Computed values

[evGW0] α-BiTaO4: calculated band gap = 4.77 eV [measured: BiTaO4 (phase not stated): band gap = 2.6 eV]